At the fully quasi-harmonic phonons in HSE06 (with r2SCAN's k-mesh correction) level, orthorhombic copper germanide shows a mean linear thermal expansion at 300 K in the full quasi-harmonic approximation by HSE06 of 24.4 10⁻⁶/K.
At the fully quasi-harmonic phonons in HSE06 (with r2SCAN's k-mesh correction) level, PON (phosphorus oxynitride) (space group I41/a) shows a mean linear thermal expansion at 300 K in the full quasi-harmonic approximation by HSE06 of 4.6 10⁻⁶/K.
According to fully quasi-harmonic phonons in HSE06 (with r2SCAN's k-mesh correction), Hf7ZrO16 (space group P-1) has a mean linear thermal expansion at 300 K in the full quasi-harmonic approximation by HSE06 of 5.7 10⁻⁶/K.
As measured, HfO2 (phase not stated) has a linear thermal expansion coefficient of 6.5 10⁻⁶/K. At the fully quasi-harmonic phonons in HSE06 (with r2SCAN's k-mesh correction) level, HfO2 (space group Pbca) shows a mean linear thermal expansion at 300 K in the full quasi-harmonic approximation by HSE06 of 5.5 10⁻⁶/K.
At the fully quasi-harmonic phonons in HSE06 (with r2SCAN's k-mesh correction) level, YScSiO5 (space group C2/c) shows a mean linear thermal expansion at 300 K in the full quasi-harmonic approximation by HSE06 of 5.6 10⁻⁶/K.
At the fully quasi-harmonic phonons in HSE06 (with r2SCAN's k-mesh correction) level, LiAl2PS2 (space group I-4m2) shows a mean linear thermal expansion at 300 K in the full quasi-harmonic approximation by HSE06 of 7.5 10⁻⁶/K.
According to fully quasi-harmonic phonons in HSE06 (with r2SCAN's k-mesh correction), In2Ga3O6N (space group R3m) has a mean linear thermal expansion at 300 K in the full quasi-harmonic approximation by HSE06 of 5.5 10⁻⁶/K.
At the HSE06 level, β-MnS (space group F-43m) shows a mean linear thermal expansion at 300 K in the full quasi-harmonic approximation by HSE06 of 3.6 10⁻⁶/K and a share of the positive part of the expansion at 300 K that modes with a negative Grüneisen parameter cancel, by HSE06 of 57 %.
As measured, Cu (Fm-3m) has a linear thermal expansion coefficient of 17 10⁻⁶/K (annealed). According to fully quasi-harmonic phonons in HSE06 (with r2SCAN's k-mesh correction), Cu (copper) (space group Fm-3m) has a mean linear thermal expansion at 300 K in the full quasi-harmonic approximation by HSE06 of 20.2 10⁻⁶/K.
According to fully quasi-harmonic phonons in HSE06 (with r2SCAN's k-mesh correction), Ag9Zn2Si2 (space group I-43m) has a mean linear thermal expansion at 300 K in the full quasi-harmonic approximation by HSE06 of 28.5 10⁻⁶/K.
At the fully quasi-harmonic phonons in HSE06 (with r2SCAN's k-mesh correction) level, LiTi2N3 (space group Immm) shows a mean linear thermal expansion at 300 K in the full quasi-harmonic approximation by HSE06 of 14.1 10⁻⁶/K.
As measured, ZrO2 (P21/c) has a linear thermal expansion coefficient of 7.59 10⁻⁶/K (monoclinic, 298 to 1273 K). At the fully quasi-harmonic phonons in HSE06 (with r2SCAN's k-mesh correction) level, baddeleyite (zirconium dioxide) shows a mean linear thermal expansion at 300 K in the full quasi-harmonic approximation by HSE06 of 6.1 10⁻⁶/K.